DFT results

At the DFT (r2SCAN) level, VW2 (space group I4/mmm) shows a mean V Bader volume of 10.2 Å3 and a mean W Bader volume of 17.3 Å3.
At the r2SCAN+rVV10 level, Y6SnSi2Te3 (space group No. 12) shows a 3p orbital population per Si atom (occupied states) of 3.3, a Si 3p-band center vs. EF (occupied states) of -1.39 eV, a 5s orbital population per Te atom (occupied states) of 1.7, a Te 5s-band center vs. EF (occupied states) of -11.82 eV, a 5p orbital population per Te atom (occupied states) of 4.6 and a Te 5p-band center vs. EF (occupied states) of -3.47 eV.